First-principles data

formula; system; theory; Te–O(ligand) Wiberg bond index; Te–O(oxo) Wiberg bond order; Te–OH Wiberg bond index (min); largest Wiberg index between tellurium and any coordinated OH⁻
aqueous [TeO(HO2)(OH)4]⁻; "octahedral, singlet, ligand bound by 1 O, protonated at O; ligand, in any protonation state: peroxide"; ωB97M-V/SMD//B3LYP-D4 with no outer waters; 0.47; 0.94; 0.55; 0.57